DFT results

With DFT (r2SCAN), we obtain for Co1 Mn1 V2 (P4/mmm) (remark: doubtful) a net magnetic moment μ of 0.47 μB/atom.

Calculations on HfNb2TiC4 (C2/m) with DFT (r2SCAN) yield a cell volume per atom of 11.3 Å³ per atom.

Calculations on La1 Lu1 Te6 (Amm2) (ε_[100] = +2.4%, uniaxial) with vdW-DF-C09 yield a calculated energy band gap of 0.00 eV.

With r2SCAN+D3(BJ), we obtain for As2 Ba2 Pb1 (Cmc21) (remark: doubtful: it includes the strain energy of another functional's geometry) a formation enthalpy of -1.03 eV/atom.